Calculated properties

Calculations on Sr3MgCd3 (space group C2/m) with r2SCAN+rVV10 yield a magnetization M of 0.0 Bohr magnetons per atom.
Calculations on TaON (space group C2/m) with r2SCAN meta-GGA yield a magnetization M of 0.0 Bohr magnetons per atom.
Calculations on tetragonal Bi₂OS₂ (space group P4/nmm, no. 129) with vdW-DF3-opt2 yield a magnetization M of 0.0 Bohr magnetons per atom.
Calculations on RbLi6TaO6 (space group R-3m) with r2SCAN+rVV10 yield a magnetization M of 0.0 Bohr magnetons per atom.
With r2SCAN+U, we obtain for Gd3YV4O16 (space group C222) (remark: the magnetic order is undecided) a magnetization M of 0.3 Bohr magnetons per atom.
With r2SCAN+rVV10, we obtain for trigonal AgPd₂Se₃ (space group P3̄m1, no. 164) a magnetization M of 0.0 Bohr magnetons per atom.
With r2SCAN+rVV10, we obtain for tetragonal CuGaSnS₄ (space group P4₁22, no. 91) a magnetization M of 0.0 Bohr magnetons per atom.
Calculations on HfGa (space group Pnma) with r2SCAN meta-GGA yield a magnetization M of 0.0 Bohr magnetons per atom.
Calculations on rhombohedral Ti₂Mo₂C₃ (space group R3̄m, no. 166) with r2SCAN meta-GGA yield a magnetization M of 0.0 Bohr magnetons per atom.
With r2SCAN meta-GGA, we obtain for FeIr4 (space group I4/m) a magnetization M of 0.0 Bohr magnetons per atom.
With r2SCANh, we obtain for tetragonal Ga₁₆Ge₇SiS₈ (space group I4̄, no. 82) a magnetization M of 0.0 Bohr magnetons per atom.
Calculations on monoclinic Pb₂O₃ (space group P2₁/c, no. 14) with HSE06 hybrid DFT yield a magnetization M of 0.0 Bohr magnetons per atom.
Calculations on Cd2ZnTe3 (space group Imm2) with r2SCAN+rVV10 yield a magnetization M of 0.0 Bohr magnetons per atom.
Calculations on orthorhombic RbCd₂Cl₅ (space group Cmcm, no. 63) with r2SCAN+rVV10 yield a magnetization M of 0.0 Bohr magnetons per atom.
With r2SCAN meta-GGA, we obtain for triclinic Bi₁₂In₃TiO₂₈ (space group P1, no. 1) (remark: the magnetic order is undecided) a magnetization M of 0.0 Bohr magnetons per atom.
With r2SCAN meta-GGA, we obtain for orthorhombic Sr₃Si₄ (space group Immm, no. 71) a magnetization M of 0.0 Bohr magnetons per atom.
Calculations on Cs2PbO2 (space group P-1) with HSE06 hybrid DFT yield a magnetization M of 0.0 Bohr magnetons per atom.
Calculations on monoclinic WMoNiP₃ (space group C2/m, no. 12) with r2SCAN meta-GGA yield a magnetization M of 0.0 Bohr magnetons per atom.
With r2SCAN meta-GGA, we obtain for LaAl2 (space group P6/mmm) a magnetization M of 0.0 Bohr magnetons per atom.
Calculations on monoclinic ScMoO₂ (space group C2/c, no. 15) with r2SCAN+U+rVV10 yield a magnetization M of 0.0 Bohr magnetons per atom.
With r2SCAN meta-GGA, we obtain for orthorhombic Ho₂ScSiSe₂ (space group Immm, no. 71) (remark: 4f moments left out) a magnetization M of 0.0 Bohr magnetons per atom.
Calculations on tetragonal CaTiO3 (space group I4/mcm) with HSE06 hybrid DFT yield a magnetization M of 0.0 Bohr magnetons per atom.
With r2SCAN meta-GGA, we obtain for orthorhombic CaInI₃ (space group Cmcm, no. 63) a magnetization M of 0.0 Bohr magnetons per atom.
With r2SCAN meta-GGA, we obtain for hexagonal InAlO₃ (space group P6₃/mmc, no. 194) a magnetization M of 0.0 Bohr magnetons per atom.